Formula	Case	Method	Result
aqueous Ge–Si cleavage intermediate of Ge(GeH₃)(SiH₃)(OH)-SiH₃ (cluster model for SiGe) with F⁻ as the attacking species	3 further explicit waters, etchant at 1 mol/L, direct path with no adduct; at this point: with the bond broken and a new group on the center	ωB97M-V/SMD//B3LYP-D4	Ge-Si Wiberg bond order (bond to the leaving group) 0.08; partial charge on the central Ge from IAO population analysis 0.90 e; leaving-silicon IAO charge -0.29 e; bond order (Wiberg) of the new Ge–F linkage 0.54
second transition state in the aqueous oxidation of the Ge-Si bond of Ge(SiH3)(OH)2-SiH3 (a cluster model of SiGe) by HO2⁻	6 further explicit waters, etchant at 1 mol/L, multistep oxidation; at this point: Ge-O forms, Ge-Si breaks, O-O breaks and H transfer	ωB97M-V/SMD//B3LYP-D4	Ge-Si Wiberg bond order (bond to the leaving group) 0.43; partial charge on the central Ge from IAO population analysis 0.59 e; leaving-silicon IAO charge 0.81 e; WBI of the forming Ge–O bond 0.12